We ran r²SCAN+rVV10 on C44H32 (#2) and found that its electron DOS mass m_de is 2.4 m_e, its CB effective density of states at 300 K is 9.4e+19 per cm³, its CB1–CB2 separation is 0.70 eV, its m_h* is 1.7 m_e, its hole DOS effective mass is 4.0 m_e and its 300 K effective density of valence-band states N_V is 2e+20 per cm³. We ran r²SCAN+rVV10 on C6H4AgN3O3 (#2) and found that its electron DOS mass m_de is 4.3 m_e, its CB effective density of states at 300 K is 2.2e+20 per cm³, its CB1–CB2 separation is 0.03 eV, its m_h* is 6.9 m_e, its hole DOS effective mass is 7.9 m_e and its 300 K effective density of valence-band states N_V is 5.5e+20 per cm³. When Ag3Bi7S12 (C2/m) is calculated with DFT (r2SCAN), the electron DOS mass m_de is 0.63 m_e, the CB effective density of states at 300 K is 1.2e+19 per cm³, the CB1–CB2 separation is 0.02 eV, the m_h* is 0.59 m_e, the hole DOS effective mass is 0.52 m_e and the 300 K effective density of valence-band states N_V is 9.4e+18 per cm³. We ran DFT (r2SCAN) on K3OsN3 (#63) and found that its electron DOS mass m_de is 7.5 m_e, its CB effective density of states at 300 K is 5.1e+20 per cm³, its CB1–CB2 separation is 0.00 eV, its m_h* is 4.6 m_e, its hole DOS effective mass is 4.0 m_e and its 300 K effective density of valence-band states N_V is 2e+20 per cm³. When Pr3EuAl4O12 (#5) is calculated with DFT (r2SCAN), the electron DOS mass m_de is 8.5 m_e, the CB effective density of states at 300 K is 6.2e+20 per cm³, the CB1–CB2 separation within the CBM spin channel is 4.66 eV, the energy separation to the opposite-spin conduction band minimum is 3.92 eV, the m_h* is 4.6 m_e and the hole DOS effective mass is 4.5 m_e. When EuI2 (#61) is calculated with r²SCAN+rVV10, the electron DOS mass m_de is 1.7 m_e, the CB effective density of states at 300 K is 5.4e+19 per cm³, the CB1–CB2 separation within the CBM spin channel is 0.00 eV, the energy separation to the opposite-spin conduction band minimum is 0.56 eV, the hole DOS effective mass is 29 m_e and the 300 K effective density of valence-band states N_V is 3.9e+21 per cm³. When Rb3(SeO4)2 (#5) is calculated with DFT (r2SCAN), the electron DOS mass m_de is 17 m_e, the CB effective density of states at 300 K is 1.8e+21 per cm³, the CB1–CB2 separation within the CBM spin channel is 3.64 eV, the energy separation to the opposite-spin conduction band minimum is 3.60 eV, the m_h* is 19 m_e and the hole DOS effective mass is 8.0 m_e. When Ga2MoO4(SeO3)2 (#62) is calculated with DFT (r2SCAN), the electron DOS mass m_de is 8.1 m_e, the CB effective density of states at 300 K is 5.8e+20 per cm³, the CB1–CB2 separation is 0.00 eV, the m_h* is 5.1 m_e, the hole DOS effective mass is 4.6 m_e and the 300 K effective density of valence-band states N_V is 2.5e+20 per cm³. When FrMo(SO4)2 (#147) is calculated with r²SCAN+U, the electron DOS mass m_de is 9.0 m_e, the CB effective density of states at 300 K is 6.8e+20 per cm³, the CB1–CB2 separation within the CBM spin channel is 0.02 eV, the energy separation to the opposite-spin conduction band minimum is 0.13 eV, the m_h* is 16 m_e and the hole DOS effective mass is 14 m_e. We ran DFT (r2SCAN) on PbPdSi(P2O7)2 (#11) and found that its electron DOS mass m_de is 13 m_e, its CB effective density of states at 300 K is 1.2e+21 per cm³, its CB1–CB2 separation is 0.00 eV, its m_h* is 4.6 m_e, its hole DOS effective mass is 7.0 m_e and its 300 K effective density of valence-band states N_V is 4.7e+20 per cm³. We ran DFT (r2SCAN) on Hf3N4 (#12) and found that its electron DOS mass m_de is 1.1 m_e, its CB effective density of states at 300 K is 3.1e+19 per cm³, its CB1–CB2 separation is 1.76 eV, its m_h* is 0.78 m_e, its hole DOS effective mass is 1.7 m_e and its 300 K effective density of valence-band states N_V is 5.6e+19 per cm³. We ran DFT (r2SCAN) on Li2CdSiO4 (Pmn21) and found that its electron DOS mass m_de is 0.43 m_e, its CB effective density of states at 300 K is 7.2e+18 per cm³, its CB1–CB2 separation is 2.20 eV, its m_h* is 2.6 m_e, its hole DOS effective mass is 6.8 m_e and its 300 K effective density of valence-band states N_V is 4.4e+20 per cm³.